r²SCAN+rVV10 predicts that 2H-MoTe2 (space group P63/mmc) with Zr replacing 4.17% of the Mo atoms (5.4×10²⁰ cm⁻³) (bulk layered crystal, periodic array of neutral dopants, at the undoped r2SCAN+rVV10 lattice, a competing form, site symmetry -6m2) (remark: not checked against measurements) has an energy relative to the preferred form with site symmetry mm2 of 0.05 eV, a mean nearest-neighbor distance of Zr of 2.840 Å, a displacement of Zr from the lattice site of 0.00 Å and a magnetic moment per dopant of 1.93 μB.